OH-terminated α-cristobalite SiO₂(101), 4.9 single SiOH/nm², reaction O-AlMe2* + O3 → O-AlMe(OOOMe)* (oxidant's insertion; following O-H* + AlMe3 → O-AlMe2* + CH4; the grafted Al is bonded to one O and one OH of the surface), 1.63 nm² cell by r2SCAN+rVV10 (remark: not checked against measurements; the surface has already gained unpaired spins) => adsorption energy before reaction (negative if bound) -0.91 eV
monoclinic hafnium oxide, O-site C neighboring Hf-site Y, charge 0, spin 1/2, on the O site with 3 Hf at a mean 2.08 Å, about C1 symmetry by r2SCAN on HSE06 geometries => N↑ − N↓ summed over all C atoms 0.72 electrons, N↑ − N↓ summed over all Hf atoms 0.07 electrons, N↑ − N↓ summed over all O atoms 0.22 electrons, N↑ − N↓ summed over all Y atoms 0.00 electrons